First-principles data

We ran optB88-vdW//r2SCAN+rVV10 on the reaction HfCpCl3 → C5H4Cl3Hf* + H* (by C-H scission; HfCpCl3 = trichloro(cyclopentadienyl)hafnium) at a full inhibitor layer of (dimethylamino)trimethylsilane (bound by SiMe3(NMe2) → SiC5H14N* + ½ H2; 1.9 per nm²) on clean Ru(0001) (1.57 nm² cell) (remark: not checked against measurements; the inhibitors move aside, over an unknown barrier) and found that its adsorbed-product state energy with respect to the isolated reactants is -1.01 eV.
We ran HSE06-D3(BJ)//r2SCAN+rVV10 on the reaction Ge (second layer) + Si (top layer) → Ge (top layer) + Si (second layer) (direct exchange between the top two layers; the two bonded atoms swap places directly, with no adatom or vacancy to help) on chlorine-terminated Si(001)-2×1 surface, in-plane strain +3.0% (positive = tensile) (2.51 nm² cell) (remark: not checked against measurements) and found that its net energy change on reaction, ΔE is 0.34 eV.
We ran r2SCAN on r2SCAN+rVV10 geometries on the reaction Si-O + HF → Si-F + H-O of one molecule with one Si-O bond in Al2SiO5 glass (at one 1.57 Å bond picked for a low transition state, with the attacked Si bonded to 4 O, and the leaving O to 1 Si and 1 Al at an angle of 121° to the bond) (remark: the same calculation in r2SCAN+rVV10 missed its lab check on reaction energies; a learned potential made the glass; other bonds change too; the search is unsure in glasses with a metal; the attacked bond doesn't fully break) and found that its energy change on reaction, starting from the free gas and the gas-free glass (negative when favoured) is -0.56 eV.
We ran r2SCAN+rVV10 on the reaction O-H* + HfCp2Me2 → O-Hf(C5H5)2Me* + CH4 (HfCp2Me2 = bis(cyclopentadienyl)dimethylhafnium) on amorphous Al2O3 with 7.2 OH per nm² (1.11 nm² cell) (remark: not checked against measurements; one patch of a glass that a learned potential made; the slab has a lower form) and found that its adsorbed-product state energy with respect to the isolated reactants is -2.78 eV, its overall reaction energy, separated reactants to separated products is -2.55 eV and its desorption energy E_des of the gas-phase product is 0.22 eV.
When the reaction O-H* + Mo(NMe2)4 → O-Mo(NMe2)3* + HNMe2 (Mo(NMe2)4 = tetrakis(dimethylamido)molybdenum) at a full inhibitor layer of (dimethylamino)trimethylsilane (bound by SiMe3(NMe2) + H* → SiC3H9* + C2H7N; 2.8 per nm²) on amorphous SiO2 with 4.1 OH per nm² (1.45 nm² cell) is calculated with ωB97M-V//r2SCAN+rVV10 (remark: not checked against measurements; one patch of a glass that a learned potential made; the slab has a lower form), the adsorbed-product state energy with respect to the isolated reactants is 0.74 eV and the overall reaction energy, separated reactants to separated products is 0.40 eV.
We ran r2SCAN+rVV10//rev-vdW-DF2 on the reaction MoCl5* → MoCl4* + Cl* on Si-terminated Mo5Si3(110) (remark: this method puts whole depositions too far uphill; a bond is so stretched that an adsorbate may be little more than its pieces) and found that its surface reaction energy ΔE, each adsorbate in its own cell is -1.15 eV.
We ran optB88-vdW//rev-vdW-DF2 on Al(CH3CH(CH2)CH3)2* + IrCl(CO)3* → Al(CH3CH(CH2)CH3)2Cl* + Ir(CO)3* on the Al/Ir-terminated IrAl(110) surface (remark: this method puts whole depositions too far uphill; an adsorbate has partly split) and found that its surface reaction energy ΔE, each adsorbate in its own cell is -0.71 eV.
We ran RPBE//rev-vdW-DF2 on RuH2(PF3)* dissociation to RuH(PF3)* + H* over the Ru/Si-terminated CsCl-type RuSi(110) slab (remark: this method puts whole depositions too far uphill) and found that its surface reaction energy ΔE, each adsorbate in its own cell is 0.24 eV.
We ran r2SCAN+rVV10 on the reaction N-H* + MoCl5 → N-MoCl4* + HCl at a full inhibitor layer of acetylacetone (enol) (bound by Hacac + NH2* → C5H7O2* + NH3; 3.4 per nm²), less one molecule per cell, on amorphous Si3N4 film surface with NH2 and NH site densities of 4.3 and 4.3 nm⁻², respectively (1.16 nm² cell) (remark: not checked against measurements; its edge-sharing tetrahedra may be unusually reactive; one patch of a glass that a learned potential made; the slab has a lower form) and found that its overall reaction energy, separated reactants to separated products is -0.49 eV.
When the splitting of surface-bound Mo(NH)Cl2 into surface-bound Mo(NH)Cl and one chlorine adatom on the (001) face of beta-Mo2N terminated by molybdenum and nitrogen is calculated with r2SCAN+rVV10//rev-vdW-DF2 (remark: this method puts whole depositions too far uphill), the surface reaction energy ΔE, each adsorbate in its own cell is -0.34 eV.
We ran rev-vdW-DF2 on SiHI(ads) → SiH(ads) + I(ads) on Si-terminated CoSi2(111) (remark: not checked against measurements) and found that its surface reaction energy ΔE, each adsorbate in its own cell is -0.34 eV.
When the reaction N-H* + RuCp2 → N-Ru(C5H5)* + CpH (RuCp2 = bis(cyclopentadienyl)ruthenium) on AlN(0001), with NH2 on three in four of the top Al atoms and NH3 on the rest (1.00 nm² cell) is calculated with rev-vdW-DF2//r2SCAN+rVV10 (remark: not checked against measurements; the polar slab has an unscreened field), the overall reaction energy, separated reactants to separated products is 1.21 eV.
We ran optB88-vdW//rev-vdW-DF2 on SiHCH3 dissociation into CH3 and SiH on the Si-terminated (011) surface of PtSi (lattice axes b < a < c) (remark: not checked against measurements) and found that its surface reaction energy ΔE, each adsorbate in its own cell is -0.45 eV.
When *BOH → *OH + *B over Mo(321) is calculated with r2SCAN+rVV10//rev-vdW-DF2 (remark: not checked against measurements), the surface reaction energy ΔE, each adsorbate in its own cell is -0.43 eV.
When the reaction Si-N + H2O → Si-OH + H-N of one molecule with one Si-N bond in amorphous SiOCN with 11 at.% H (Si40O40N18C10H14 model) (at one 1.73 Å bond picked as typical, with the attacked Si bonded to 2 O, 1 N and 1 C, and the leaving N to 3 Si at angles of 116° and 118° to the bond) is calculated with r2SCAN on r2SCAN+rVV10 geometries (remark: the same calculation in r2SCAN+rVV10 missed its lab check on reaction energies; the glass is a bond-switching model; the attacked bond doesn't fully break), the energy change on reaction, starting from the free gas and the gas-free glass (negative when favoured) is 1.06 eV.
We ran rev-vdW-DF2 on the reaction CHCHCHCHCHC* → CHCHCH* + CHCHC* on Si-terminated tetragonal MoSi2(112) (remark: not checked against measurements) and found that its surface reaction energy ΔE, each adsorbate in its own cell is -0.02 eV.
When the elementary step Al(Me-amd)(CH3)* → Al(CH3)* + Me-amd* on the Al/Co-terminated CoAl (110) facet (Me-amd: N,N'-dimethylacetamidinate) is calculated with optB88-vdW//rev-vdW-DF2 (remark: this method puts whole depositions too far uphill), the surface reaction energy ΔE, each adsorbate in its own cell is -0.12 eV.
We ran RPBE//rev-vdW-DF2 on the reaction Ti(CH3CH(CH3)O)4(NH)* + H* → Ti(CH3CH(CH3)O)3(NH)* + CH3CH(CH3)OH* on N/Ti-terminated TiN(100) (remark: this method puts whole depositions too far uphill) and found that its surface reaction energy ΔE, each adsorbate in its own cell is 0.06 eV.
We ran RPBE//rev-vdW-DF2 on cyclo[CCH(O)CH2CH2CCHCH2CH2]* + O* → cyclo[CCH(O)CH2CH2CCHCH2CH]* + OH* on Rh(211) (remark: not checked against measurements) and found that its surface reaction energy ΔE, each adsorbate in its own cell is -0.61 eV.
We ran r2SCAN+rVV10//rev-vdW-DF2 on OSiO(ads) → SiO(ads) + O(ads) on Al-terminated Al3Ti(110) (remark: not checked against measurements; the surface itself rearranges) and found that its surface reaction energy ΔE, each adsorbate in its own cell is -0.08 eV.
We ran ωB97M-V//r2SCAN+rVV10 with a CCSD(T) cluster correction on the reaction Cl* + H* → HCl(g) (recombinative desorption) with one atom from each of two neighbouring top atoms that aren't dimerised (SiH-Cl and SiH-H) on otherwise H-covered Si(001)-2×1, strained by +1.5% in its plane (2.44 nm² cell) (remark: not checked against measurements) and found that its energy of reaction to the separated products is 0.98 eV, its ΔE_r to the adsorbed product state, prior to desorption is 0.83 eV and its desorption energy E_des (gaseous product) is 0.15 eV.
When the reaction Ir(C2H4)2(Cp)* → Ir(C2H4)2* + (Cp)* on Ir(111) is calculated with RPBE//rev-vdW-DF2 (remark: this method puts whole depositions too far uphill), the surface reaction energy ΔE, each adsorbate in its own cell is -1.78 eV.
When the reaction Si-CH3 + HF → Si-F + CH4 of one molecule with one Si-CH3 bond in amorphous hydrogenated silicon carbide (a-SiC:H) containing 42 at.% hydrogen (Si40C44H60 model) (at one 1.86 Å bond picked as typical, with the attacked Si bonded to 4 C, and the leaving C to 3 H and 1 Si at angles of 107°, 113° and 114° to the bond) is calculated with PBE0-D3(BJ) on r2SCAN+rVV10 geometries (remark: the same calculation in r2SCAN+rVV10 missed its lab check on reaction energies; the glass is a bond-switching model), the reaction energy ΔE (from the isolated molecule and bare glass, byproduct released as gas, negative if favorable) is -1.42 eV.
When the reaction WO2Cl2* + Al* → WO2Cl* + AlCl* on the W(110) surface is calculated with rev-vdW-DF2 (remark: this method puts whole depositions too far uphill; a pose with a barely broken bond is lower), the surface reaction energy ΔE, each adsorbate in its own cell is -0.51 eV.